Computed values

Within r²SCAN+rVV10, the Si(111) surface, reconstructed (2×2) with adatoms and rest atoms and initially bare, after adsorbing 5.9 HF per square nanometre (1.53 nm² cell) (remark: a rebuilt layer, which a real surface needn't reach; from a provisional projection) is found to have an average ICOHP of the H-Si bonds for added H coordinated to 1 Si of -6.04 eV and a mean BO(H–Si) by ICOBI, added H bonded to 1 Si of 0.94.